Computed values

[r2SCAN+rVV10] GaSb(110)/GeS(100) stack: work of interfacial separation = 0.28 J m⁻², shortest interatomic distance across the interface = 3.38 Å, potential step due to the interface dipole = -0.13 eV
[r2SCAN+rVV10] Ir(110)/YCuS2(001) stack (remark: this method failed a lab check: work of separation): work of interfacial separation = 1.96 J m⁻²
[r2SCAN+rVV10] NbPd3(112)/GdAlO3(001) stack (remark: this method failed a lab check: work of separation): work of interfacial separation = 2.01 J m⁻²
[r2SCAN+rVV10] Pt3Te4(0001)/SrCO3(001) stack (remark: this method failed a lab check: work of separation): work of interfacial separation = 0.29 J m⁻²
[r2SCAN+rVV10] SmSI(0001)/Ca3Ti2O7(100) stack: work of interfacial separation = 0.27 J m⁻², shortest interatomic distance across the interface = 3.34 Å, potential step due to the interface dipole = 0.03 eV
[r2SCAN+rVV10] Ia-3 Sc2O3(110) on P21/m ZrS3(001): work of interfacial separation = 0.49 J m⁻², shortest interatomic distance across the interface = 2.78 Å, potential step due to the interface dipole = 0.34 eV
[r2SCAN+rVV10] TiO2(100) [P4_2/mnm]/BaZrO3(100) stack: work of interfacial separation = 1.23 J m⁻², shortest interatomic distance across the interface = 1.78 Å, potential step due to the interface dipole = 1.50 eV
[r2SCAN+rVV10] Tl(0001) on AlN(10−10) (wurtzite structure) (remark: this method failed its lab check): work of separation (WoS) = 0.94 J m⁻², adhesion work (no more than twice the surface energy of the metal) = 0.94 J m⁻², angle of contact = 0 deg
[r2SCAN+rVV10] aluminium diboride-structured ScB2(10−11)–Al(001) interface: work of separation (WoS) = 2.69 J m⁻², adhesion work (no more than twice the surface energy of the metal) = 2.39 J m⁻², angle of contact = 0 deg, separation between the metal and substrate slabs = 1.75 Å
[r2SCAN+rVV10] Pt3Si(110)/Si2N2O(110) stack (remark: this method failed a lab check: work of separation): work of interfacial separation = 2.21 J m⁻²
[r2SCAN+rVV10] CuSe2(010)/BaSnO3(110) stack (remark: this method failed a lab check: work of separation): work of interfacial separation = 0.71 J m⁻²
[r2SCAN+rVV10] Nb2O5(001)/Ag2O(110) stack: work of interfacial separation = 1.33 J m⁻², shortest interatomic distance across the interface = 1.94 Å, potential step due to the interface dipole = 1.88 eV